Computed values

| Crystal | Symmetry | Method | Wavelength at the reflectance minimum [nm] | Reflectivity at the bottom of the spectral dip [%] |
|---|---|---|---|---|
| SrPd4Sn2 | I4/mcm | DFT (r2SCAN) | 450 | 34 |
| YNi4Sn2 | I4/mcm | DFT (r2SCAN) | 460 | 42 |
| Mg2Ni3Sn | R-3m | DFT (r2SCAN) | 410 | 43 |
| V4Al41 | F-43m | DFT (r2SCAN) | 540 | 69 |
| Sc6Rh5 | Immm | DFT (r2SCAN) | 430 | 35 |
| Ni2PdSi4 | R-3m | DFT (r2SCAN) | 500 | 44 |
| Ba6RhPdIn | P312 | DFT (r2SCAN) | 440 | 36 |
| WPt2Ag | P4/mmm | DFT (r2SCAN) | 490 | 54 |
| Ti2IrPdCu2Ga2 | P-4m2 | DFT (r2SCAN) | 470 | 41 |
| MgZr2Zn3 | P4/mmm | DFT (r2SCAN) | 560 | 49 |
| La2Pt4AgP3 | P-4m2 | DFT (r2SCAN) | 720 | 39 |
| Sc8As4S3 | C2/m | DFT (r2SCAN) | 650 | 23 |
| SmCoC2 | Amm2 | DFT (r2SCAN) | 610 | 33 |
| Ba2Mg3Al | R-3m | DFT (r2SCAN) | 440 | 50 |
| Ta2CSe2 | R-3m | r²SCAN+rVV10 | 480 | 31 |
| AgAu2AlTe4 | I-42m | r²SCAN+rVV10 | 610 | 6 |
| AgCu2SbS4 | I-42m | DFT (r2SCAN) | 500 | 23 |
| Sc2PtAs | Amm2 | DFT (r2SCAN) | 720 | 40 |
| RuO2F2 | P4_12_12 | DFT (r2SCAN) | 620 | 30 |
| Ca2CuAl | Amm2 | DFT (r2SCAN) | 580 | 58 |
| BaMg2Zn9 | R-3m | DFT (r2SCAN) | 670 | 70 |
| Ba2Mg6In3 | P-62m | DFT (r2SCAN) | 570 | 48 |
| La8IrSe4S3 | R-3m | r²SCAN+rVV10 | 560 | 14 |
| Ba2RhGa2 | C2/m | DFT (r2SCAN) | 400 | 44 |